| compound | symmetry | functional | result |
|---|---|---|---|
| V5Mn | C2/m | r²SCAN + SOC | orbital magnetic moment of manganese with spins along [1 0 $\bar{3}$] 0.007 μ_B; orbital magnetic moment of manganese with spins along the b axis 0.008 μ_B |
| Ti$_{6}$NbZn intermetallic | P4/mmm, #123 | r²SCAN + SOC | local orbital moment on Nb for spin quantisation along the a axis -0.006 μ_B |
| Mg$_{2}$ZrNi$_{9}$ intermetallic | R$\bar{3}$m, #166 | r²SCAN + SOC | local orbital moment on Zr for spin quantisation along the a axis -0.005 μ_B |
| Na$_{2}$Mn(CO$_{3}$)(PO$_{4}$) | P2$_{1}$/m, #11 | r²SCAN + SOC | orbital magnetic moment of manganese with spins along the b axis -0.009 μ_B |
| AgNiSe$_{2}$ (silver nickel selenide) | R$\bar{3}$m, #166 | r²SCAN + SOC | Se orbital moment for magnetization along the c axis 0.007 μ_B; local orbital moment on Se for spin quantisation along the a axis 0.008 μ_B |
| Y$_{2}$Co$_{3}$Si (yttrium cobalt silicide) | P6$_{3}$/mmc, #194 | r²SCAN + SOC | Y orbital moment for magnetization along the c axis -0.006 μ_B; local orbital moment on Y for spin quantisation along the a axis -0.014 μ_B |
| CaMn2AsN | Cmcm | r²SCAN + SOC | local orbital moment on Mn for spin quantisation along the a axis 0.008 μ_B; orbital magnetic moment of manganese with spins along the b axis 0.013 μ_B |
| Hf$_{2}$Fe$_{2}$Ir$_{2}$ZnAl | P$\bar{4}$m2, #115 | r²SCAN + SOC | Ir orbital moment for magnetization along the c axis 0.019 μ_B |
| GdYAg2O4 | P-3m1 | r²SCAN + SOC | orbital moment per Gd atom for M ∥ [−0.06 −0.13 1] 0.019 μ_B; local orbital moment on Gd for spin quantisation along the a axis 0.016 μ_B |
| Ac$_{2}$MgCrO$_{6}$ (actinium magnesium chromium oxide) | P2$_{1}$/c, #14 | r²SCAN + SOC | orbital moment per Cr atom for M ∥ [1 0 0.23] -0.010 μ_B |
| Ti2FeAl2 | I41/amd | r²SCAN + SOC | Fe orbital moment for magnetization along the c axis 0.016 μ_B; local orbital moment on Fe for spin quantisation along the a axis 0.015 μ_B |
| Cr2FeB2 | P4/mbm | r²SCAN + SOC | Fe orbital moment for magnetization along the c axis 0.040 μ_B; local orbital moment on Fe for spin quantisation along the a axis 0.039 μ_B |
| Fe4Ni2GeSi | P-4m2 | r²SCAN + SOC | Si orbital moment for magnetization along the c axis -0.003 μ_B; local orbital moment on Si for spin quantisation along the a axis -0.003 μ_B |
| low-temperature phase MnBi | P63/mmc | r²SCAN + SOC | Bi orbital moment for magnetization along the c axis 0.055 μ_B; local orbital moment on Bi for spin quantisation along the a axis 0.067 μ_B |
| NbCoRuIn intermetallic | F$\bar{4}$3m, #216 | r²SCAN + SOC | Ru orbital moment for magnetization along the c axis 0.012 μ_B; local orbital moment on Ru for spin quantisation along the a axis 0.011 μ_B |
| Cr$_{3}$CoAs$_{4}$ (chromium cobalt arsenide) | P2/m, #10 | r²SCAN + SOC | orbital moment per Co atom for M ∥ [−0.52 0 1] 0.041 μ_B |
| Ni2RhIr2 | C2/m | r²SCAN + SOC | orbital magnetic moment of nickel with spins along the b axis 0.015 μ_B; orbital magnetic moment of rhodium with spins along the b axis 0.012 μ_B; orbital moment per Ni atom for M ∥ [1 0 0.04] 0.017 μ_B; orbital moment per Rh atom for M ∥ [1 0 0.04] 0.009 μ_B |
| YFe$_{2}$GeSi | I4mm, #107 | r²SCAN + SOC | Fe orbital moment for magnetization along the c axis 0.067 μ_B; Si orbital moment for magnetization along the c axis -0.002 μ_B; local orbital moment on Fe for spin quantisation along the a axis 0.066 μ_B; local orbital moment on Si for spin quantisation along the a axis -0.001 μ_B |
| CrRu$_{3}$Si$_{2}$ (chromium ruthenium silicide) | P4/mmm, #123 | r²SCAN + SOC | Cr orbital moment for magnetization along the c axis -0.003 μ_B; local orbital moment on Cr for spin quantisation along the a axis -0.016 μ_B |
| Ba2MnF6 | P-3m1 | r²SCAN + SOC | local orbital moment on Mn for spin quantisation along the a axis 0.002 μ_B; orbital moment per Mn atom for M ∥ [0.50 1 0.01] 0.002 μ_B |
| MnAlCl$_{5}$ (manganese aluminum chloride) | C2/c, #15 | r²SCAN + SOC | orbital magnetic moment of manganese with spins along the b axis 0.005 μ_B; orbital moment per Mn atom for M ∥ [1 0 0.44] 0.005 μ_B |
| V$_{2}$Ni$_{3}$Pd$_{2}$ intermetallic | C2/m, #12 | r²SCAN + SOC | orbital moment per V atom for M ∥ [0.19 1 −0.72] 0.003 μ_B; orbital moment per V atom for M ∥ [1 −0.62 0.36] 0.000 μ_B |
| Hf6MnBi2 | P-62m | r²SCAN + SOC | Mn orbital moment for magnetization along the c axis -0.036 μ_B |
| TiV$_{2}$Pt$_{9}$ intermetallic | P4/mmm, #123 | r²SCAN + SOC | Ti orbital moment for magnetization along the c axis -0.017 μ_B; local orbital moment on Ti for spin quantisation along the a axis -0.017 μ_B |